Task: estimate the r²SCAN result for a neutral Sb monovacancy in hexagonal Hf3Ti7Ga3Sb3 (No. 189) (cell size N_atoms = 32).
Answer: average nearest-neighbor outward relaxation at the defect site -0.081 Å and largest host-atom relaxation distance 0.165 Å

Q: What does r²SCAN give for a neutral O vacancy (4-fold site) in Ba3SiO5 (P-43m) (36-atom cell)?
A: The average nearest-neighbor outward relaxation at the defect site is -0.111 Å and the largest host-atom relaxation distance is 0.155 Å.